Computed values

At the DFT-PBEsol level, an As_S center in Rb₂Cu₂STe (Amm2, #38) (1 in every 6 substituted) shows a net μ_spin per cell of 1 μB and a maximum local spin moment of 0.178 μB.